{"formula": "gaseous ZrH2Cl", "case": "name: chlorodihydridozirconium", "xc": "ωB97M-V//ωB97X-D3(BJ)", "remark": "a ground state's spin is unsure", "Zr-centred 4d character of the orbital holding the additional electron in the structurally relaxed anion [%]": 98, "excess-electron orbital RMS radius (optimised anion) [Å]": 1.5}
{"formula": "gaseous ZrCpF2", "case": "name: (cyclopentadienyl)difluorozirconium", "xc": "ωB97M-V//ωB97X-D3(BJ)", "Zr-centred 4d character of the orbital holding the additional electron in the structurally relaxed anion [%]": 60, "Zr-centred 5s character of the orbital holding the additional electron in the structurally relaxed anion [%]": 28, "C-centred 2p character of the orbital holding the additional electron in the structurally relaxed anion [%]": 9, "excess-electron orbital RMS radius (optimised anion) [Å]": 2.1}
{"formula": "gaseous ZrBr3", "case": "name: zirconium tribromide", "xc": "ωB97M-V//ωB97X-D3(BJ)", "remark": "a ground state's spin is unsure", "Zr-centred 4d character of the orbital holding the additional electron in the structurally relaxed anion [%]": 83, "Br-centred 4p character of the orbital holding the additional electron in the structurally relaxed anion [%]": 11, "share of the attached electron's orbital in the relaxed anion not accounted for by the isolated atoms' occupied shells [%]": 6, "excess-electron orbital RMS radius (optimised anion) [Å]": 1.6}
{"formula": "gaseous ZrClBr3", "case": "name: tribromochlorozirconium", "xc": "ωB97M-V//ωB97X-D3(BJ)", "Zr-centred 4d character of the orbital holding the additional electron in the structurally relaxed anion [%]": 71, "Br-centred 4p character of the orbital holding the additional electron in the structurally relaxed anion [%]": 13, "Zr-centred 5s character of the orbital holding the additional electron in the structurally relaxed anion [%]": 4, "share of the attached electron's orbital in the relaxed anion not accounted for by the isolated atoms' occupied shells [%]": 8, "excess-electron orbital RMS radius (optimised anion) [Å]": 1.7}
{"formula": "gaseous ZrH2F", "case": "name: fluorodihydridozirconium", "xc": "ωB97M-V//ωB97X-D3(BJ)", "remark": "a ground state's spin is unsure", "Zr-centred 4d character of the orbital holding the additional electron in the structurally relaxed anion [%]": 97, "excess-electron orbital RMS radius (optimised anion) [Å]": 1.5}
{"formula": "gaseous ZrEt", "case": "name: ethylzirconium", "xc": "ωB97M-V//ωB97X-D3(BJ)", "Zr-centred 4d character of the orbital holding the additional electron in the structurally relaxed anion [%]": 96, "excess-electron orbital RMS radius (optimised anion) [Å]": 1.5}
{"formula": "gaseous Zr(NMe2)2(OH)2", "case": "name: bis(dimethylamido)dihydroxozirconium", "xc": "ωB97M-V//ωB97X-D3(BJ)", "remark": "the ion is at best metastable", "Zr-centred 4d character of the orbital holding the additional electron in the structurally relaxed anion [%]": 60, "Zr-centred 5s character of the orbital holding the additional electron in the structurally relaxed anion [%]": 28, "excess-electron orbital RMS radius (optimised anion) [Å]": 2.1}
{"formula": "gaseous Zr(SiH3)4", "case": "name: tetrakis(silyl)zirconium", "xc": "ωB97M-V//ωB97X-D3(BJ)", "Zr-centred 4d character of the orbital holding the additional electron in the structurally relaxed anion [%]": 90, "H-centred 1s character of the orbital holding the additional electron in the structurally relaxed anion [%]": 6, "excess-electron orbital RMS radius (optimised anion) [Å]": 1.7}